Simulation summary

zinc-blende SiGe, under biaxial strain of +2.4% in the (110) plane by DFT (LDA) -> volume per atom 21.4 A^3/atom
In3NPAs in Imm2 by DFT (PBEsol) -> lattice parameter a 4.010 Å, length of lattice vector b 4.014 Å, unit-cell edge length c 16.74 Å, ρ_calc 5.724 g/cc, ⟨dNN⟩ 2.398 Å